defect chalcopyrite Ga₂S₄Zn, Cl_S defect, 1 in 20; r2SCAN meta-GGA; unit-cell edge length a 5.356 Å; lattice parameter c 10.44 Å; avg. dopant–NN distance (3 neighbors) 2.544 Å; relative change in mean atomic volume 2.023 %
cubic HgTe (F-43m, cubic); DFT (PBEsol); unit-cell edge length a 6.517 Å [experiment: a = 6.429 Å (sphalerite, 298 K)]
orthorhombic CoIr₂PdSi₈ (Cmmm, orthorhombic), Pt_Ir defect, 1 in 4; DFT-LDA; unit-cell edge length a 7.903 Å; length of lattice vector b 11.19 Å; lattice parameter c 3.919 Å; avg. dopant–NN distance (8 neighbors) 2.473 Å; relative change in mean atomic volume 0.391 %
trigonal Al₃As₂P (P3m1, trigonal), S_P defect, 1 in 4; r2SCAN meta-GGA; unit-cell edge length a 3.973 Å; lattice parameter c 9.646 Å; avg. dopant–NN distance (4 neighbors) 2.470 Å; relative change in mean atomic volume -0.462 %
orthorhombic AlInPSb (Pmm2, orthorhombic); r2SCAN meta-GGA; unit-cell edge length a 4.212 Å; length of lattice vector b 4.287 Å; lattice parameter c 6.037 Å
fluorite-type Al₂Pt; DFT (PBEsol); unit-cell edge length a 5.896 Å [experiment: a = 5.922 Å (cubic)]
ilmenite-type MgGeO3 (R-3), Ga substituting for Mg, 1 in 8; DFT (PBE); unit-cell edge length a 5.043 Å; lattice parameter c 13.95 Å; avg. dopant–NN distance (6 neighbors) 2.108 Å; relative change in mean atomic volume 1.470 %
trigonal Pb₂S₂SeSn (P3m1, trigonal); DFT (PBE); unit-cell edge length a 4.261 Å; lattice parameter c 10.44 Å; mass density 6.841 g/cm^3; average nearest-neighbor distance ⟨dNN⟩ 2.985 Å; shortest interatomic contact 2.959 Å
InAlTe3 (R-3), Pb substituting for Al, 1 in 6; DFT (PBEsol); unit-cell edge length a 7.257 Å; lattice parameter c 19.69 Å; avg. dopant–NN distance (6 neighbors) 3.056 Å; relative change in mean atomic volume 2.763 %
trigonal AlCu₂GaO₄ (P-3m1, trigonal), Cd_Ga defect, 1 in 4; DFT (PBEsol); unit-cell edge length a 2.963 Å; lattice parameter c 11.38 Å; avg. dopant–NN distance (6 neighbors) 2.165 Å; relative change in mean atomic volume 3.627 %
HfZrN2 (P-3m1), Sc substituting for Zr, 1 in 8; DFT-LDA; unit-cell edge length a 3.119 Å; lattice parameter c 10.75 Å; avg. dopant–NN distance (6 neighbors) 2.257 Å; relative change in mean atomic volume -0.373 %
orthorhombic GeO₄Si (Cmmm, orthorhombic), Ga_Ge defect, under +1.6% of biaxial strain in the (001) plane ({001} on the underlying tetragonal axes), 1 in 4; DFT (PBE); unit-cell edge length a 6.224 Å; length of lattice vector b 6.301 Å; lattice parameter c 2.792 Å; avg. dopant–NN distance (6 neighbors) 1.965 Å; relative change in mean atomic volume 0.537 %